Simulation summary

| Formula | Symmetry | Case | Functional | Cell volume per atom [A^3/atom] |
|---|---|---|---|---|
| Ta2TiO6 | C2/m | C2/m order with 33% unlike pairs | MACE-MPA-0 (machine-learned potential) | 12 |
| CsTaAs2O8 | C2/m, no. 12 | +1% isotropic strain within the (010) plane | DFT (r2SCAN) | 18 |